First-principles data

rhombohedral calcium selenide Ca4Se3 (R-3m) was studied in PBEsol, where its volume equals 28.0 Å³/atom. SiGe7 (P-4m2) (-3% uniaxial strain along [001]) was studied in HSE06, where its computed smallest direct gap equals 0.669 eV. orthorhombic vanadium chromium indium boride VCr2InB4 (Pmmm) was studied in r2SCAN, where its formation energy equals -0.35 eV/atom. C14H14N4O6 (P-1) (at 1.5 GPa) was studied in GW (G0W0 from PBE), where its computed smallest direct gap equals 4.349 eV. rhombohedral intermetallic Cu2Al5 (R-3m) (+1.6% biaxial strain in the (0001) plane) was studied in SevenNet-l3i5 (machine-learned potential), where its energy relative to the unstrained cell equals 2.659 meV/atom and its mean in-plane stress, positive in tension equals 1.738 GPa. Sc3TaCo4 (P4/mmm) (-2% biaxial strain in the (001) plane) was studied in PBEsol, where its volume equals 14.2 Å³/atom. cubic silver germanide Ag7Ge (Fm-3m) was studied in LDA, where its density of states within about 0.2 eV of the Fermi level equals 0.282 states/eV per atom. Within PBEsol, rhombohedral YAlCO (R-3m) is found to have an elastic constant C13 of 103.2 GPa, an elastic constant C33 of 274.1 GPa, an elastic constant C44 of 112.3 GPa, a Poisson's ratio (Hill average) of 0.227, a longitudinal speed of sound in a polycrystal of 8.236 km/s and a transverse speed of sound in a polycrystal of 4.897 km/s. monoclinic intermetallic WNi5PtCu5 (Cm) was studied in r2SCAN, where its shortest distance from Pt to its first shell of neighbours equals 2.557 Å and its longest distance from Pt to its first shell of neighbours equals 2.635 Å. Within r2SCAN-L, hexagonal neptunium phosphide NpP (P-6m2) is found to have a formation energy of -1.02 eV/atom. rhombohedral strontium palladium oxide SrPd4O8 (R-3m) (-1.5% biaxial strain in the (0001) plane) was studied in r2SCAN, where its computed band gap equals 0.00 eV. Within SevenNet-l3i5 (machine-learned potential), monoclinic potassium sodium ytterbium sulfide K2NaYb3S6 (C2/m) is found to have a volume of 26.1 Å³/atom. Within HSE06, ScGa5B2N8 (P3m1) is found to have a mean electron effective mass of 0.86 m_e. hexagonal intermetallic BaPt (P63/mmc) was studied in r2SCAN, where its shear modulus (Hill average) equals 18.90 GPa, its Young's modulus (Hill average) equals 50.81 GPa, its elastic constant C11 equals 74.06 GPa, its elastic constant C12 equals 40.55 GPa, its elastic constant C13 equals 37.88 GPa and its elastic constant C33 equals 117.7 GPa. Within r2SCAN, rhombohedral TiMoCN (R3m) (at 9 GPa) is found to have a change in volume of -2.722 %. Within r2SCAN, orthorhombic Ca8Bi3SbO2 (Amm2) is found to have a computed smallest direct gap of 1.506 eV. Within PBEsol, monoclinic cadmium mercury zinc telluride Cd2HgZnTe4 (Cm) (+3% shear strain between [001] and [010]) (remark: doubtful: the gap is so narrow that the bands may be inverted) is found to have a hole mass (harmonic mean over directions) of 0.080 m_e. Within PBEsol+DMFT, orthorhombic magnesium iron oxide MgFe2O3 (Immm) is found to have a largest lasting moment of a d shell in the paramagnet of 3.845 μB and a largest instantaneous moment of a d shell of 3.865 μB. monoclinic intermetallic Cr3W6Ta2 (C2/m) was studied in HISS, where its density of states within about 0.4 eV of the Fermi level equals 0.354 states/eV per atom. monoclinic chromium molybdenum iron arsenide CrMoFe2As4 (Pm) was studied in HISS, where its net magnetic moment equals 1.01 μB/atom. SrCu2Ga2 (P4/nmm) was studied in PBEsol, where its bulk modulus equals 73 GPa. hexagonal intermetallic Sc2Mn3Fe (P63/mmc) was studied in WC, where its density of states within about 0.4 eV of the Fermi level equals 1.125 states/eV per atom, its spin polarisation near the Fermi level equals 3.04 % and its largest spin moment on one atom equals 0.947 μB. Within MS0, orthorhombic strontium silver tin sulfide SrAg2SnS4 (I222) (-1.6% uniaxial strain along [010]) is found to have a volume of 24.5 Å³/atom. Within r2SCAN, cubic intermetallic YLaAl4 (F-43m) is found to have a density of 4.360 g/cm³, a mean distance to the nearest neighbour of 2.990 Å, a lattice constant a of 7.998 Å and a mean distance from the La site to its 16 nearest neighbours of 3.353 Å.